At the transition-state theory on ωB97M-V//r2SCAN+rVV10 level, the reaction [C4H9S]* + HfCl4 → Cl* + [C4H9S]HfCl3 at a full inhibitor layer of butanethiol (bound by BuSH + OH* → C4H9S* + H2O; 3.3 per nm²), less one molecule per cell, on amorphous HfO2 with 6.7 OH per nm² (1.19 nm² cell, gas at 10 Pa) (remark: not checked against measurements; from a constrained structure, not a true saddle; one patch of a glass that a learned potential made; the constraint may raise the top; the separated products may be too high; with estimated vibrations) shows a log10(r_net / s⁻¹) per site at 150 °C, competing reactions neglected of -9.4, a log10(r_net / s⁻¹) per site at 250 °C, competing reactions neglected of -3.9 and a log10(r_net / s⁻¹) per site at 350 °C, competing reactions neglected of -0.1.
According to r2SCAN+rVV10, yttrium- and fluorine-doped tetragonal ZrO₂ (space group P42/nmc) with Y on 6.25% of the cation sites and F on 3.12% of the anion sites (fully relaxed, single Zr₃₀Y₂O₆₂F₂ SQS) has a crystallographic density of 6.028 g cm⁻³ and an effective polar optical phonon frequency of 205 1/cm.
At the r2SCAN+rVV10 level, one Ar atom in vitreous HfSiO₄ (bottleneck of one cell, ring = 3 Hf + 2 Si + 5 O, d(bottleneck center–nearest atom) = 2.04 Å in the unperturbed host, guest–host d_min = 2.58 Å for Ar···O) (remark: not checked against measurements; a learned potential made the glass) shows a percolation barrier for permeation through the glass, measured from the free gas of 2.22 eV, an energy barrier for diffusion along the easiest path through the glass (highest point minus lowest-energy site) of 2.25 eV and a ZPE correction to the permeation barrier of 0.03 eV.
At the transition-state theory on HSE06-D3(BJ)//r2SCAN+rVV10 with a ωB97M-V cluster correction level, the etch step (*Si)2(*SiCl)Si• + IF5(g) → (*Si)2(*SiCl)SiF + IF4(g) (the dangling bond taking F from IF5) on Cl-terminated Si(100)-(2×1), one Cl per dimer atom (1.18 nm^2 surface supercell) (remark: r2SCAN+rVV10 missed its lab check on barriers; semilocal DFT tends to lower or remove radicals' barriers) shows a common logarithm of the reaction frequency per free site in s⁻¹ at 25 °C, gas supplied at 1 Torr of 0.0, a common logarithm of the reaction frequency per free site in s⁻¹ at 250 °C, gas supplied at 1 Torr of 1.0, a common logarithm of the reaction frequency per free site in s⁻¹ at 600 °C, gas supplied at 1 Torr of 1.7, a log10 of the unimolecular rate constant in s⁻¹ at 25 °C, adsorbed state to transition state of 7.5, a log10 of the unimolecular rate constant in s⁻¹ at 250 °C, adsorbed state to transition state of 10.0 and a log10 of the unimolecular rate constant in s⁻¹ at 600 °C, adsorbed state to transition state of 11.3.
According to r2SCAN+rVV10, the ligand transfer O* + SiF4 → O-SiF3* + F*, which hands F to a top In atom (originally bonded to 5 O) on clean In₂O₃(111) slab with the bixbyite structure (1.78 nm^2 surface supercell) (remark: not checked against measurements) has a pre-reaction adsorption energy, negative for a bound state of -1.36 eV.
According to transition-state theory on PBEsol, a single Ru adatom at an A step (with a square microfacet), with Sb in every third site of its edge, of Ru(0001) (remark: the same calculation in r2SCAN+rVV10 missed its lab check on barriers; the adatom is metastable, as it's lower once it enters or rearranges the surface; functionals disagree on its spin; the added element's arrangement is assumed) has a hopping rate per path along the step edge, at its foot, at 25 °C of 5.3e-16 s⁻¹, a hopping rate per path along the step edge, at its foot, at 100 °C of 2.4e-10 s⁻¹, a hopping rate per path along the step edge, at its foot, at 250 °C of 0.00065 s⁻¹ and a hopping rate per path along the step edge, at its foot, at 400 °C of 2.4 s⁻¹.
According to rev-vdW-DF2//r2SCAN+rVV10, the reaction GaH(g) → GaH* (adsorption of a growth species) on H-covered AlN(000-1) (H on three top atoms in four, 1.00 nm² cell) (remark: not checked against measurements) has an adsorption energy (negative if bound) of -1.37 eV.
According to LDA, polar orthorhombic Hf₀.₅Zr₀.₅O₂ (space group 29) with cation-site Sc at 6.25% and compensating O vacancies on 1.56% of the O sublattice (film constrained in plane to the (111) net of the polar phase, biaxially strained by +3%, own lowest-energy orientation, alloy modeled by one Hf₁₅Zr₁₅Sc₂O₆₃ SQS) (remark: not checked against measurements) has a theoretical VBM–CBM gap (counting any defect levels) of 3.55 eV.
According to RPBE//rev-vdW-DF2, hexagonal Ti₅Si₃ (remark: not checked against measurements) has a free energy of formation at 200 °C from harmonic phonons of -0.735 eV per atom, a free energy of formation at 300 °C from harmonic phonons of -0.731 eV per atom and a free energy of formation at 400 °C from harmonic phonons of -0.727 eV per atom.
According to ωB97M-V//ωB97X-D3(BJ), gaseous Ru(PhEt)⁻ (quartet, anion of: (ethylbenzene)ruthenium) (remark: the doublet is spin-contaminated, so the true gap may differ much) has a relative electronic energy of the doublet state (quartet = 0) of 0.25 eV.
At the r2SCAN+rVV10 level, the reaction Ru(chd)(CO)3 → Ru(chd)(CO)2* + CO* (Ru(chd)(CO)3 = tricarbonyl(1,3-cyclohexadiene)ruthenium) on clean TiN (100) facet (simulation cell cross-section 1.16 nm²) shows a d_TS(Ru–C) of the bond cleaved in the reaction of 2.26 angstrom and a lower bound on the imaginary frequency of the transition state of 151 1/cm.
At the rev-vdW-DF2 level, *CH₃C(O)NCH → *CH₃C(O)NC + *H over Rh(111) (remark: not checked against measurements) shows a reaction energy with each species adsorbed separately of -0.34 eV.
At the r2SCAN level, a Zn atom (bonded to 4 O; 3.51 Å from the defect) at an O vacancy (charge +2; the missing O was bonded to 1 In, 1 Ga and 2 Zn; nearest metals Zn at 1.8 Å, In at 2.1 Å, Zn at 2.5 Å, Ga at 2.7 Å and Zn at 3.1 Å) in amorphous In-Ga-Zn-O (In:Ga:Zn = 2:1:3) (remark: not checked against measurements; a learned potential made the glass; includes a lasting rearrangement of the glass; without the cell's charged background, about 0.2 eV higher per unit of positive charge; with the core hole its sign may differ) shows an initial-state Zn 1s binding energy relative to the average for zinc in the defect-free film of 0.16 eV and an initial-state Zn 1s core-level binding energy shift relative to the same atom in the defect-free structure of 0.13 eV.
At the B2GP-PLYP-D3(BJ)//ωB97X-D3(BJ) level, the gas-phase dissociative ionization e⁻ + Ru(allyl)Br(CO)3 → Ru(allyl)Br(CO)2 + CO⁺ + 2 e⁻ (remark: not checked against measurements) shows a thermodynamic threshold energy at 0 K of 15.66 eV.
At the ωB97M-V/SMD//B3LYP-D4 level, the third transition state in the aqueous cleavage of the Ti-N bond of Ti(OOH)(OH)2-NHTi(OH)3 (a cluster model of titanium nitride in peroxide) by H3PO4 (3 further explicit waters, etchant at 1 mol/L, a path on which the metal first binds the new group; at this point: Ti-N breaks) shows a Ti-N Wiberg bond order (bond to the leaving group) of 0.07, an IAO-derived charge of the titanium center of 1.49 e and a leaving-nitrogen IAO charge of -0.90 e.
According to B2GP-PLYP-D3(BJ)//ωB97X-D3(BJ), the gas-phase DI channel e⁻ + MoClBr₂ → 2e⁻ + MoBr₂⁺ + Cl (remark: not checked against measurements) has a thermodynamic threshold energy at 0 K of 12.30 eV.
At the scalar-relativistic LDA level, a two-atom system of uncharged K and Bi in free space (lowest electronic state found, relative to the separated-atom limit) (remark: not checked against measurements; lacks spin-orbit coupling, which matters here) shows an E_int at R = 3 Å of -1.410 eV.
At the ωB97M-V//r2SCAN+rVV10 level, the reaction OH* + CF3COOH → O2CCF3* + H2O (surface group's replacement) on β-Ga₂O₃(010), hydroxylated, terminal OH 5.8 nm⁻², bridging OH 5.8 nm⁻² (periodic surface cell, 1.37 nm²) (remark: not checked against measurements; no saddle was found; the barrier from the intact adsorbed state is unknown) shows an overall activation energy, largest rise from any state to a later one, with desorption included of 0.76 eV.
At the PBE0-D3(BJ)//ωB97X-D3(BJ) level, the gas-phase bond fission of IrH(PF₃)₂ yielding Ir(PF₃)₂ + H (remark: not checked against measurements) shows a 0 K bond dissociation energy of 3.14 eV.
According to ωB97X-D3(BJ), the oxidative addition reaction IrCl(CO)₂ + H₂ → IrH₂Cl(CO)₂ in the gas phase has a Hirshfeld atomic charge on iridium in reactant 1 of 0.11 e, a H–H distance of the second reactant's reacting bond of 0.76 angstrom and a Mayer bond order of the reacting H–H bond in the second reactant of 1.00.
At the r2SCAN level, an In atom (bonded to 5 O and 1 H; to 6 O without the defect; 2.26 Å from the defect) at an O vacancy holding two H (charge +2; as one H on metal and a hydroxyl; the missing O was bonded to 2 In and 1 Ga; nearest metals Ga at 1.9 Å, In at 2.3 Å, In at 2.3 Å, Ga at 3.6 Å and In at 3.7 Å) in amorphous indium-gallium oxide (1:1 In:Ga) (remark: not checked against measurements; a learned potential made the glass; without the cell's charged background, about 0.2 eV higher per unit of positive charge; with the core hole its sign may differ) shows an initial-state In 1s binding energy relative to the average for indium in the defect-free film of 0.41 eV and an initial-state In 1s core-level binding energy shift relative to the same atom in the defect-free structure of 0.91 eV.
At the r2SCAN+rVV10 level, a free-standing (101) slab of polar orthorhombic (Pca21) ZrO₂ with 12 cation layers (polar axis ∥ c, H₂O adsorbed on both sides (3 per side per 37 Å² cell), the positive side losing 1 H⁺ per cell to the negative side) (remark: not checked against measurements) shows a γ_surf (mean of both faces, relative to the crystal and free H2O at 0 K) of -0.10 J m⁻², an energy with respect to the bulk monoclinic (P21/c) phase and isolated H₂O at 0 K of 14.7 meV per cation and an E_rel of the parent crystal (reference: bulk monoclinic P21/c) of 34.8 meV per cation.
According to DD-PBE0 on r2SCAN+rVV10 geometries, an anatase cell of 8 TiO₂ units in which neodymium replaces 2 of the titanium atoms and 1 oxygen atom is missing (most stable configuration found, fully relaxed cell, P1 symmetry) (remark: not checked against measurements; the anatase cell is probably only metastable; the anatase cell is partly reconstructed; 4f levels left out) has a theoretical VBM–CBM gap of 4.40 eV.
At the PBE0-D3(BJ)/SMD//B3LYP-D4 level, the oxidation of the Si-Si linkage in Si(SiH₃)₂(OH)-SiH₃ (a molecular model of silicon) in aqueous media with H₂O₂ as the oxidant (no further explicit waters, etchant at 1 mol/L, one-step oxidation) (remark: this method missed its lab check; a closed shell was kept, though an open one is lower) shows a Gibbs energy of the transition state relative to the separated reactants (2 Si-O bonds form, Si-Si breaks, O-O breaks and H transfer, 25 °C) of 127.1 kJ/mol.
At the ωB97M-V//r2SCAN+rVV10 level, H2 adsorbed on a full inhibitor layer of pivalic acid (bound by tBuCOOH + OH* → C5H9O2* + H2O; 0.7 per nm²) on methyl-terminated amorphous SiO₂ with residual OH (2.8 Si-CH₃ and 1.4 OH per nm²), a model of SiOCH (simulation cell cross-section 1.45 nm²) (remark: r2SCAN+rVV10 missed its lab check on layers' densities and losses; one patch of a glass that a learned potential made; the slab may have a lower form) shows an energy of molecular adsorption, with negative values meaning bound of -0.10 eV.
According to HSE06 on r2SCAN geometries, heavily thallium-doped SiGe (F-43m, 1.5×10²¹ dopant atoms/cm³ on 6.25% of the germanium sites) (periodically doped ordered alloy, neutral impurities, r2SCAN cell parameters from before doping, excluding SOC) (remark: not checked against measurements) has a root-mean-square matrix element for hole scattering by dopants, multiplied by the cell volume, at wavevector transfer 0.80 Å⁻¹ and 0.36 eV from the band edge of 160 eV Å³.
At the ωB97M(2)//PBE0-D3(BJ) level, the gas-phase reaction IrF6 + NH3 → IrF5(NH2) + HF (remark: not checked against measurements; a ground state's spin is unsure) shows a reaction enthalpy ΔH_r at T = 298 K of -69.1 kJ/mol.
At the ωB97M-V/SMD//B3LYP-D4 level, the aqueous reaction HOOCCOOH + Ga(OH)2(OGa(OH)2(H2O))(H2O) → Ga(OH)2(OC(O)(C(O)(OH)))(H2O) + Ga(OH)3(H2O) (purely implicit solvation in pure water, undissociated molecules at 1 M) (remark: checked against only a few measurements) shows a ΔG at 25 °C of 13.2 kJ/mol and an E_el(products) − E_el(reactants) of 14.6 kJ/mol.
According to HSE06, Ni6Si2B in P-62m (r2SCAN structure) has a resistivity–mean free path product for transport along a, constant-λ approximation of 15.1 ×10⁻¹⁶ Ω m², a product of bulk resistivity and electron mean free path for current along c, with constant mean free path of 7.66 ×10⁻¹⁶ Ω m² and a ρ_0λ from the directionally averaged conductivity in the constant-mean-free-path approximation of 11.4 ×10⁻¹⁶ Ω m².
According to r2SCAN, one N atom replacing one O atom in amorphous In-Ga-Zn oxide (In:Ga:Zn atomic ratio 2:1:2) (O site with d(O–Zn) = 1.96 Å and d(O–In) = 2.10, 2.18, 2.33 Å in the defect-free cell) (remark: a learned potential made the glass; not checked against measurements, and a related check on crystals missed; a single hole may be bound too weakly; one site in one model; may include the glass's own relaxation; includes a lasting rearrangement of the glass) has a donor level (+/0) below E_c of 0.04 eV and a donor level (+/0) above E_v of 1.24 eV.
At the ωB97M-V with measured sublimation enthalpies and rev-vdW-DF2's formation energy of the solid level, the overall reaction Mo(CO)₆ (g) + 2SiCl₄ (g) + 4H₂ (g) → MoSi₂ (s) + 6CO (g) + 8HCl (g) (remark: this method missed its lab check) shows a reaction enthalpy at 298 K of 6.85 eV.
At the r2SCAN+rVV10//rev-vdW-DF2 level, the reaction (CH3)3CNH2* → CH3C(CH2)(CH3)NH2* + H* on Mo(110) (remark: not checked against measurements) shows a reaction energy with each species adsorbed separately of -0.65 eV.